| Formula | Space group | Method | Result |
|---|---|---|---|
| Sn4Mg4Ba3 | Immm, No. 71 | DFT (r2SCAN) | Ba 5p PDOS per atom integrated over occupied states 6.0; centre of gravity of the occupied Ba 5p states with respect to the Fermi energy -13.96 eV; Sn 5s PDOS per atom integrated over occupied states 1.7; centre of gravity of the occupied Sn 5s states with respect to the Fermi energy -7.35 eV; Sn 5p PDOS per atom integrated over occupied states 4.2; centre of gravity of the occupied Sn 5p states with respect to the Fermi energy -1.94 eV |
| CaMgAg4 | C2/m | DFT (r2SCAN) | Ag 4d PDOS per atom integrated over occupied states 9.9; centre of gravity of the occupied Ag 4d states with respect to the Fermi energy -4.98 eV |
| Ti2Ru3Ga | P4/mmm | DFT (r2SCAN) | Ti 3d PDOS per atom integrated over occupied states 2.7; centre of gravity of the occupied Ti 3d states with respect to the Fermi energy -2.31 eV; Ru 4d PDOS per atom integrated over occupied states 7.4; centre of gravity of the occupied Ru 4d states with respect to the Fermi energy -2.37 eV; Ga 4s PDOS per atom integrated over occupied states 1.0; centre of gravity of the occupied Ga 4s states with respect to the Fermi energy -7.28 eV |
| C3H11MnNO8P2 | P-1, No. 2 | r²SCAN+U+rVV10 | C 2p PDOS per atom integrated over occupied states 2.9; centre of gravity of the occupied C 2p states with respect to the top of the valence band -5.75 eV; P 3p PDOS per atom integrated over occupied states 1.3; centre of gravity of the occupied P 3p states with respect to the top of the valence band -6.14 eV; O 2p PDOS per atom integrated over occupied states 5.0; centre of gravity of the occupied O 2p states with respect to the top of the valence band -4.24 eV |
| BiPbRbBr6 | P-31c, No. 163 | r²SCAN+rVV10 | Rb 4p PDOS per atom integrated over occupied states 6.0; centre of gravity of the occupied Rb 4p states with respect to the top of the valence band -9.25 eV; Pb 6s PDOS per atom integrated over occupied states 2.0; centre of gravity of the occupied Pb 6s states with respect to the top of the valence band -6.06 eV; Pb 6p PDOS per atom integrated over occupied states 1.3; Bi 6s PDOS per atom integrated over occupied states 2.0 |
| Ag2LaSi2 | I4/mmm, No. 139 | DFT (r2SCAN) | Si 3p PDOS per atom integrated over occupied states 3.1; centre of gravity of the occupied Si 3p states with respect to the Fermi energy -3.15 eV |
| Al4Au4Ba | I4/m, No. 87 | DFT (r2SCAN) | Ba 5p PDOS per atom integrated over occupied states 6.0; centre of gravity of the occupied Ba 5p states with respect to the Fermi energy -14.41 eV; Au 5d PDOS per atom integrated over occupied states 9.6; centre of gravity of the occupied Au 5d states with respect to the Fermi energy -5.72 eV; Al 3p PDOS per atom integrated over occupied states 2.5; centre of gravity of the occupied Al 3p states with respect to the Fermi energy -4.04 eV |
| RhZrP | Pnma, No. 62 | DFT (r2SCAN) | Zr 4d PDOS per atom integrated over occupied states 3.1; centre of gravity of the occupied Zr 4d states with respect to the Fermi energy -2.96 eV; Rh 4d PDOS per atom integrated over occupied states 8.3; centre of gravity of the occupied Rh 4d states with respect to the Fermi energy -3.20 eV; P 3p PDOS per atom integrated over occupied states 3.6; centre of gravity of the occupied P 3p states with respect to the Fermi energy -4.89 eV |